Calculated properties

* hexagonal Co4NiRh [P-6]: DFT-r2SCAN cell volume per atom 11.3 Å^3/atom
* FeCo2Al8 [Immm]: DFT-r2SCAN cell volume per atom 13.6 Å^3/atom
* trigonal CaSn2Se4F2 [P-3m1]: DFT-r2SCAN cell volume per atom 23.6 Å^3/atom
* monoclinic Mn2Au2O5 [C2/m]: r2SCAN+U cell volume per atom 11.8 Å^3/atom